DFT results

| Crystal | Space group | System | Method | Theoretical band gap [eV] | expt. |
|---|---|---|---|---|---|
| CaMg5P4 | P-3m1 | - | DD-r2SCANH | 2.31 | - |
| Ga2CaTe4 | No. 111 | - | DFT-LDA | 0.31 | - |
| Ga3K3S3Te2Se | No. 157 | - | HSEsol+SOC | 0.00 | - |
| ordered As2Se0.5S0.5 | No. 2 | - | r2SCAN+rVV10 | 0.21 | - |
| CdPb2S2Se | No. 156 | - | DFT-LDA | 0.42 | - |
| Si2CN4 | No. 41 | -2.4% uniaxial strain along [100] | HSE | 5.80 | - |
| NiTi | No. 51 | on the lattice of TiPd | HISS | 0.00 | unstrained NiTi (austenite, Pm-3m): band gap = 0 eV (metallic, no gap) |
| V2MoNbC2 | No. 99 | - | GGA-PBEsol | 0.00 | - |
| alpha-Ti | No. 194 | +5.4% shear strain between [0001] and [11-20] | GGA-PBEsol | 0.00 | unstrained Ti (P63/mmc): band gap = 0 eV (a metal, no gap) |
| ZrTa2Mg | No. 99 | on the lattice of MgHf2Zr | sX-LDA | 0.00 | - |
| BaSb2O6 | No. 162 | - | HSE | 4.79 | - |
| ZrLaBa2O6 | No. 12 | -2.4% uniaxial strain along [010] | v2-sregTM | 0.00 | - |
| Ga4In2PAs5 | No. 25 | - | DD-RSH-CAM | 1.06 | - |
| Mg2BaPAs | No. 156 | - | GLLB-SC | 2.30 | - |
| SrMoF6 | C2/m | +1.5% biaxial strain in the (100) plane | GGA-PBEsol | 0.00 | - |
| Ge3Se4O2 | P1 | - | evGW0@PBEsol | 2.53 | - |